DFT results

compound & system & theory & minimum Cu–F Wiberg bond order & largest Cu–F Wiberg bond order & Cu–O(water) Wiberg bond order \\
\hline
[CuF$_{4}$(H$_{2}$O)$_{2}$]- (solvent: water) & octahedral structure, 2S + 1 = 3 & ωB97M-V/SMD//B3LYP-D4 with no outer waters & 0.27 & 0.34 & 0.15 \\